crystal  theory  remark  thermodynamic threshold energy at 0 K [eV]
Cl⁻ production by DEA to gas-phase NHCl<sub>2</sub> with NHCl as the neutral fragment  PBE0-D3(BJ)//ωB97X-D3(BJ)  not checked against measurements  -1.57